At the MACE-MPA-0 (machine-learned potential) level, ScInGaN3 (P3m1, #156) shows an incompressibility of 187 GPa.